First-principles data

Ga5PSb4 [R3m] by GGA-PBEsol → bulk modulus 56 GPa